DFT results

At the rev-vdW-DF2 level, the band of the scissor of NH2 bonded to Hf (one mode per cell) at the reacting site after the step O-HfI3* + NH3 → O-HfI2(NH2)* + HI (earlier: HfI4 binds at O-H and loses I as HI) on SiO$_{2}$(101) (α-cristobalite, 4.9 single silanols/nm²) (1.6 nm² cell) (remark: not checked against measurements; the product may have lower forms) shows an infrared intensity I$_{⊥}$ (per cell, field perpendicular to the surface plane) of 6.5 km/mol.
At the PBEsol level, the band of the C-H stretch of CH3 bonded to Al and Mo (the higher in wavenumber of 2 such; one mode per cell) at the reacting site after the step AlMe3 → AlMe2* + Me* on clean Mo(110) (1.1 nm² cell) (remark: not checked against measurements; the product may have lower forms) shows an infrared intensity I$_{⊥}$ (per cell, field perpendicular to the surface plane) of 1.6 km/mol.
At the rev-vdW-DF2 level, the band of the skeletal bend at CH bonded to two C and Pt (mixed with the skeletal bend at C bonded to three C and Pt; one mode per cell) at the reacting site after the step Pt(MeCp)Me3 → C9H15Pt* + H* (Pt(MeCp)Me3 dissociates at a C-H bond of the ring's methyl) on iridium(111) carrying a quarter monolayer of oxygen in fcc hollows, (2×2) (1.0 nm² cell) (remark: not checked against measurements; the product may have lower forms) shows an infrared intensity I$_{⊥}$ (per cell, field perpendicular to the surface plane) of 3.8 km/mol.
At the PBEsol level, the band of the wag of AsH2 bonded to Si (one mode per cell) at the reacting site after the step AsH3(g) → AsH2* + H* (at the two atoms of one dimer (bare Si and bare Si)) on clean Si$_{0.25}$Ge$_{0.75}$(001)-2×1 slab (2.5 nm² cell) (remark: not checked against measurements; the product may have lower forms) shows an infrared intensity I$_{⊥}$ (per cell, field perpendicular to the surface plane) of 4.7 km/mol.
According to r2SCAN+rVV10, the band of the rock of SiH3 bonded to C (mixed with the motion of the slab's own bonds; the lower in wavenumber of 2 such; one mode per cell) at the reacting site after the step SiH4(g) → SiH3* + H* (at two bonded surface atoms (bare Si and bare C)) on otherwise hydrogen-terminated 4H-SiC(11$\bar{2}$0) surface (1.1 nm² cell) (remark: not checked against measurements; the product may have lower forms; less sure, as it couples to atoms that were held) has an infrared intensity I$_{⊥}$ (per cell, field perpendicular to the surface plane) of 0.8 km/mol.
According to rev-vdW-DF2, the band of the symmetric C-H stretch of CH3 bonded to Si (3 modes per cell) at the reacting site after the step SiMe3(NMe2) → SiMe3* + NMe2* on bare β-Ga2O3(010) (1.4 nm² cell) (remark: not checked against measurements; the product may have lower forms) has an infrared intensity I$_{⊥}$ (per cell, field perpendicular to the surface plane) of 1.7 km/mol.
At the rev-vdW-DF2 level, the band of the bend of NH bonded to two Si (the higher in wavenumber of 2 such; one mode per cell) at the reacting site before the step N-MoF5* + N2H4 → N-MoF4(NHNH2)* + HF (earlier: MoF6 binds at N-H and loses F as HF; one surface proton had also moved) on β-Si3N4(0001) with 6.0 NH2 and 6.0 NH per nm² (1.5 nm² cell) (remark: not checked against measurements) shows an infrared intensity I$_{⊥}$ (per cell, field perpendicular to the surface plane) of 5.2 km/mol.
According to PBEsol, the band of the antisymmetric stretch of H bonded to two B (the higher in wavenumber of 2 such; one mode per cell) at the reacting site after the step Si-H* + B2H6 → Si-B2H5* + H2 on (2×1)-reconstructed Si(100) surface with each dimer atom capped by a single H (1.2 nm² cell) (remark: not checked against measurements; the product may have lower forms; rough, from few k-points) has an infrared intensity per cell, sum of the two in-plane polarizations of 0.8 km/mol.